HSE06 on r2SCAN+rVV10 geometries run on polar orthorhombic (Pca21) ZrO2 with La on 12.5% of the cation sites and compensating vacancies on 3.12% of the O sites, clamped to the polar phase's (111) plane at 0% biaxial strain, in its own lowest orientation, one quasi-random Zr28La4O62 cell (remark: not checked against measurements; the polar phase is strongly distorted; the best-oriented polar phase is strongly distorted) finished: top of the occupied states relative to that of the polar orthorhombic Pca2_1 film, anion-aligned = 0.00 eV, CBO with respect to the polar Pca21 film, aligned at the anions = 0.00 eV
HSE06 on r2SCAN+rVV10 geometries run on barium-doped Hf₀.₅Zr₀.₅O₂ in the polar Pca2_1 phase, Ba on 6.25% of cation sites with compensating V_O on 3.12% of O sites, epitaxially strained to the (001) plane of the polar phase at +2% biaxial strain, in its own lowest-energy orientation, single Hf₁₅Zr₁₅Ba₂O₆₂ SQS (remark: not checked against measurements) finished: top of the occupied states relative to that of the polar orthorhombic Pca2_1 film, anion-aligned = -0.04 eV, CBO with respect to the polar Pca21 film, aligned at the anions = 0.10 eV
HSE06 on r2SCAN+rVV10 geometries run on yttrium-doped HfO₂ in the polar Pca2_1 phase, Y on 6.25% of cation sites with compensating V_O on 1.56% of O sites, epitaxially strained to the (111) plane of the polar phase at -3% biaxial strain, in its own lowest-energy orientation, single Hf₃₀Y₂O₆₃ SQS (remark: not checked against measurements) finished: top of the occupied states relative to that of the polar orthorhombic Pca2_1 film, anion-aligned = 0.01 eV, CBO with respect to the polar Pca21 film, aligned at the anions = 0.81 eV
HSE06 on r2SCAN+rVV10 geometries run on HfO₂ (Pca2₁) doped with Ce at 6.25% of the cation sublattice, epitaxially strained to the (001) plane of the polar phase at +1% biaxial strain, in its own lowest-energy orientation, single Hf₃₀Ce₂O₆₄ SQS (remark: not checked against measurements) finished: top of the occupied states relative to that of the polar orthorhombic Pca2_1 film, anion-aligned = -0.01 eV, CBO with respect to the polar Pca21 film, aligned at the anions = 0.04 eV